Calculated properties

Calculations on Cu5Nb [R-3c] with MACE-MPA-0 (machine-learned potential) yield a V/N of 13.3 Å³ per atom.
With r2SCAN, we obtain for Nb2TaVN4 [P-6m2] (P-6m2-ordered, unlike-pair fraction 9%) a V/N of 10.3 Å³ per atom.